## Ca2Mn3ReO16 (space group Cm)
PET-OMAD-S+D3(BJ) (machine-learned potential) results
cell volume per atom: 14.4 Å³/atom

## V11Cr (space group Cmmm)
r2SCAN results
cell volume per atom: 13.1 Å³/atom

## Pb5S2Se3 (space group Immm)
PET-OMat-S (machine-learned potential) results
cell volume per atom: 28.8 Å³/atom

## Cu5Hg2Al (space group Fmmm)
HSE06 results
cell volume per atom: 14.5 Å³/atom

## LaPdSi (space group P6_3/mmc)
PBEsol results
cell volume per atom: 21.8 Å³/atom

## MgPt5Ag2 (space group I4/mmm)
PBEsol results
cell volume per atom: 15.3 Å³/atom

## Hg3Zn2Se2Te3 (space group Cm)
r2SCAN results
cell volume per atom: 29.9 Å³/atom

## SrCa2Zn2 (space group I4/mmm)
PET-OMAD-S (machine-learned potential) results
cell volume per atom: 30.3 Å³/atom

## Li2PdI6 (space group P-31m)
PET-OMAD-S+D3(BJ) (machine-learned potential) results
cell volume per atom: 28.1 Å³/atom

## IrCo5Ni (space group Cm)
PBEsol results
cell volume per atom: 11.2 Å³/atom

## Sr4Sn3Ge (space group Pmm2)
PBEsol results
cell volume per atom: 32.3 Å³/atom

## BaTiSn2O6 (space group P4mm)
PBEsol results
cell volume per atom: 13.1 Å³/atom

## IrCo4 (space group I4/m)
PET-OMat-S (machine-learned potential) results
cell volume per atom: 11.7 Å³/atom

## In2GaAlO6 (space group R-3)
SevenNet-0 (machine-learned potential) results
cell volume per atom: 11.0 Å³/atom

## MgZnGe2P4 (space group I-4)
r2SCAN results
cell volume per atom: 21.0 Å³/atom

## FeCo3Ni2 (space group P-1)
PBEsol results
cell volume per atom: 10.5 Å³/atom

## Fe3CoPtNi (space group Amm2)
PBEsol results
cell volume per atom: 11.7 Å³/atom

## La4N2O3 (space group C2/m)
HSE06 results
cell volume per atom: 19.2 Å³/atom

## Nb2Mo5W (space group Immm)
OFR2 results
cell volume per atom: 16.0 Å³/atom

## YBiSe (space group P4/nmm)
MACE-MPA-0 (machine-learned potential) results
cell volume per atom: 27.5 Å³/atom

## Ti2NbSi6 (space group C222)
MACE-MPA-0 (machine-learned potential) results
cell volume per atom: 14.3 Å³/atom

## Sc3AuAl2 (space group P4/mmm)
PBEsol results
cell volume per atom: 18.9 Å³/atom

## MgAl2Te4 (space group C2)
MACE-MPA-0+D3(BJ) (machine-learned potential) results
cell volume per atom: 32.1 Å³/atom

## Ba2HgIn (space group Immm)
PBEsol results
cell volume per atom: 35.4 Å³/atom